{"compound": "Sc3Se4", "space_group": "Cmmm", "method": "r2SCAN meta-GGA", "resistivity ρa at T = 300 K [micro-ohm cm]": 29, "b-axis resistivity at 300 K [micro-ohm cm]": 27, "c-axis resistivity at 300 K [micro-ohm cm]": 28}